Compound  Case  Theory  Remark  Soft-mode frequency along the a axis [cm⁻¹]  Frequency of the soft mode polarized along b [cm⁻¹]  Polar soft-mode frequency ω_SM along c [cm⁻¹]  Relative weight of the soft mode in the phonon part of the permittivity (E ∥ a)  Soft-mode fraction of the ionic dielectric constant along b  Soft-mode share of the c-axis lattice permittivity
anatase TiO2  (112) film at +1% biaxial strain, space group C2/c, the ideal anatase cell's axes a ≤ b  r2SCAN+rVV10  this method missed its lab check; r2SCAN+rVV10 missed a lab check of how strain shifts anatase's soft mode  233  233  334  0.44  0.44  0.99